compound  case  theory  remark  NQCC C_Q for ¹⁷O [MHz]  η (EFG)
low-density amorphous InGaZnO4 (4.75 g/cm³)  O atom (bonded to 3 In and 1 Zn; 3.75 Å from the defect) at an O vacancy holding one H (charge +1; as H on metal; the missing O was bonded to 1 In, 1 Ga and 2 Zn; nearest metals Zn at 1.7 Å, Zn at 1.9 Å, Ga at 2.2 Å, In at 2.5 Å and Zn at 3.1 Å)  r²SCAN  such values missed their lab check; a learned potential made the glass; the sign means little, as η is near 1  -2.77  0.96